compound & symmetry & functional & remark & ΔH$_{mix}$ relative to MgInCl$_{3}$ (Pm$\bar{3}$m) and MgInBr$_{3}$ (Pm$\bar{3}$m) [meV/atom] \\
\hline
ordered MgInBr$_{2.5}$Cl$_{0.5}$ & I4/mmm & r²SCAN & doubtful: the cell and its end members may not have kept one structure & 0.884 \\
MgInBr2Cl & P4/mmm & GGA-PBEsol & doubtful: the cell and its end members may not have kept one structure & -4.568 \\